Calculated properties

Crystal  Symmetry  Functional  Remark  Result
BiTeF  P63mc  LDA  -  hole effective mass (harmonic mean over directions) 0.362 m0; arithmetic mean of the Voigt and Reuss shear moduli 8.54 GPa; polycrystalline Young's modulus (Hill) 23.88 GPa; single-crystal elastic constant C11 78.30 GPa; single-crystal elastic constant C12 31.72 GPa
Ba1 Ca1 O6 Ti2  R3, no. 146  r²SCAN  -  hole effective mass (harmonic mean over directions) 2.195 m0; highest Γ-point phonon frequency of the simulation cell 726.2 cm⁻¹; enthalpy of mixing ΔH_mix from the R-3 end members CaTiO3 and BaTiO3 8.352 meV per atom
Al1 Na1 S2  P-3m1, no. 164  WC  doubtful  hole effective mass (harmonic mean over directions) 0.777 m0
Hf3S5Te  P31m  vdW-DF-C09  -  hole effective mass (harmonic mean over directions) 0.498 m0
PbMg3SeTe3  P3m1  GLLB-SC  doubtful  hole effective mass (harmonic mean over directions) 0.825 m0
Br6 In2 Pb1  R3, no. 146  rVV10  -  hole effective mass (harmonic mean over directions) 1.426 m0; arithmetic mean of the Voigt and Reuss shear moduli 5.08 GPa; polycrystalline Young's modulus (Hill) 13.34 GPa; single-crystal elastic constant C11 21.30 GPa; single-crystal elastic constant C12 8.10 GPa
Au1 Cl2 H1 Na4  P2/m, no. 10  r²SCAN+D3(BJ)-ATM  -  hole effective mass (harmonic mean over directions) 0.494 m0
Al2 Se5  C2/m, no. 12  LDA  -  hole effective mass (harmonic mean over directions) 0.720 m0
Mg2 Se3 Te2 Zn3  Cm, no. 8  TASK  doubtful  hole effective mass (harmonic mean over directions) 0.444 m0
Ga2 Li2 Se1 Te3  C2, no. 5  r²SCAN  -  hole effective mass (harmonic mean over directions) 0.399 m0; arithmetic mean of the Voigt and Reuss shear moduli 15.77 GPa; polycrystalline Young's modulus (Hill) 40.61 GPa; Poisson's ratio (Hill) 0.288; longitudinal wave speed cL in a polycrystal 3.422 km/s
Cd1 Hg2 Se1 Te2  I-4m2, no. 119  TASK  -  hole effective mass (harmonic mean over directions) 0.093 m0
Cs2 F5 K2 Rb1  C2/m, no. 12  r²SCAN  doubtful  hole effective mass (harmonic mean over directions) 5.352 m0
Cd2 Hg1 S1 Se3 Zn1  Cm, no. 8  PBEsol  doubtful: the gap is so narrow that the bands may be inverted  hole effective mass (harmonic mean over directions) 0.090 m0
Cs1 I3 Zn1  Cmc21, no. 36  LDA  doubtful  hole effective mass (harmonic mean over directions) 1.507 m0
Mg5 O6 V1  C2/m, no. 12  HSE06  -  hole effective mass (harmonic mean over directions) 5.158 m0; max. atomic spin moment ms 2.391 μ_B
As1 P1 Rh2 Ti2  P-4m2, no. 115  PBEsol  -  hole effective mass (harmonic mean over directions) 0.595 m0; arithmetic mean of the Voigt and Reuss shear moduli 61.99 GPa; polycrystalline Young's modulus (Hill) 166.9 GPa; single-crystal elastic constant C11 275.2 GPa; single-crystal elastic constant C12 113.2 GPa
As1 B5 N2 P2  Imm2, no. 44  LDA  -  hole effective mass (harmonic mean over directions) 0.285 m0
Au1 H2 Rb1  R-3m, no. 166  r²SCAN  -  hole effective mass (harmonic mean over directions) 0.974 m0
TaIrSi  F-43m  WC  doubtful  hole effective mass (harmonic mean over directions) 0.691 m0
Au1 Cs1 K1 Sb1  P21/m, no. 11  r²SCAN+D3(BJ)-ATM  -  hole effective mass (harmonic mean over directions) 1.297 m0
Cs1 Li1 O2 Zn1  P3m1, no. 156  LDA  -  hole effective mass (harmonic mean over directions) 2.369 m0
Ca1 Cl4 Rb2  I4/mmm, no. 139  vdW-DF-cx  -  hole effective mass (harmonic mean over directions) 2.485 m0; arithmetic mean of the Voigt and Reuss shear moduli 11.43 GPa; polycrystalline Young's modulus (Hill) 29.58 GPa; single-crystal elastic constant C11 57.24 GPa; single-crystal elastic constant C12 5.39 GPa
Pb6 S1 Se3 Te2  Pmm2, no. 25  r²SCAN  -  hole effective mass (harmonic mean over directions) 0.124 m0
C1 K1 N4 Na3 Si1  Cm, no. 8  r²SCAN  doubtful  hole effective mass (harmonic mean over directions) 3.189 m0
In2MnZnF6  Fm-3m  PBEsol  doubtful  hole effective mass (harmonic mean over directions) 2.003 m0
As2 Be1 Rb4  R-3m, no. 166  r²SCAN+D3(BJ)  -  hole effective mass (harmonic mean over directions) 1.936 m0
Al1 Ga6 N7  I-4m2, no. 119  PBEsol  -  hole effective mass (harmonic mean over directions) 0.441 m0; arithmetic mean of the Voigt and Reuss shear moduli 107.3 GPa; polycrystalline Young's modulus (Hill) 270.9 GPa; single-crystal elastic constant C11 366.4 GPa; single-crystal elastic constant C12 56.14 GPa
Rb4HCl3  Pm-3m  PBEsol  -  hole effective mass (harmonic mean over directions) 1.703 m0; arithmetic mean of the Voigt and Reuss shear moduli 8.41 GPa; polycrystalline Young's modulus (Hill) 21.43 GPa; highest Γ-point phonon frequency of the simulation cell 333.8 cm⁻¹; enthalpy of mixing ΔH_mix from the Fm-3m end members RbCl and RbH 15.88 meV per atom; Poisson's ratio (Hill) 0.274
In3Al2GaSb6  P31m  sX-LDA  -  hole effective mass (harmonic mean over directions) 0.124 m0; enthalpy of mixing ΔH_mix from the P3m1 end members InGaSb2 and InAlSb2 0.876 meV per atom
Ge1 Se1 Sn1 Te1  R3m, no. 160  r²SCAN  -  hole effective mass (harmonic mean over directions) 0.189 m0
Be1 Cd1 Ge1 O1 S3  P1, no. 1  r²SCAN  doubtful  hole effective mass (harmonic mean over directions) 1.577 m0
Li2HgPbTe4  I-42m  HSE06  -  hole effective mass (harmonic mean over directions) 0.224 m0